Simulation summary

Formula & System & Theory & Remark & Quadrupole coupling C_Q of ⁷¹Ga [MHz] \\
\hline
amorphous InGaZnO$_4$ quenched at 3 K/ps & Ga atom (bonded to 4 O; 2.80 Å from the defect) at an O vacancy (charge 0; the missing O was bonded to 3 Ga; nearest metals Ga at 1.7 Å, Ga at 1.9 Å, Ga at 2.4 Å, Ga at 2.8 Å and Zn at 3.3 Å) & LAK on r2SCAN geometries & such values missed their lab check; a learned potential made the glass & 14.9 \\